Calculated properties

Within DFT-PBEsol, Na2ZrSe3 (010) (space group #12) (6.0 Å thick) is found to have an ionization energy of 5.5 eV.
Within DFT (r2SCAN), Ag2HgSiSe4 (100) (space group #121) (8.8 Å thick) is found to have an ionization energy of 5.8 eV.
Within r²SCAN+D3(BJ)-ATM, V3PO7 (11-20) (space group #160) (8.0 Å thick) is found to have an ionization energy of 4.6 eV.
A nanosheet of Hf3S5Te (space group #157) (2L) was studied in rVV10 (remark: doubtful), where its ionization energy equals 5.9 eV.
Within DFT (r2SCAN), HgZn3S3Te (11-20) (space group #156) (10.0 Å thick) is found to have an ionization energy of 5.5 eV.
ilmenite-type ZnGeO3 (10-11) (space group #148) (4.1 Å thick) was studied in DFT (r2SCAN), where its ionization energy equals 6.8 eV.
Within HISS, the (010) surface of Rb2HOBr (space group P21/m) (8.8 Å film) is found to have an ionization energy of 6.5 eV.
In at the Nb position (InNb) in a sheet of NbOBr2 (1 of 8 replaced) was studied in DFT (LDA), where its ionization energy equals 5.5 eV.
Within DFT (r2SCAN), Mg2Sn2GeO8 (100) (space group #12) (10.0 Å thick) is found to have an ionization energy of 6.7 eV.
Within hybrid DFT (HSE06), Fr2HgF2Cl2 (100) (space group #139) (7.4 Å thick) is found to have an ionization energy of 6.1 eV.
Within DFT (LDA), a nanosheet of PbI2 (space group #156) (number of layers: 1) is found to have an ionization energy of 6.5 eV.
Sr3In2P4 (001) (space group #58) (8.6 Å thick) was studied in DFT (r2SCAN), where its ionization energy equals 4.1 eV.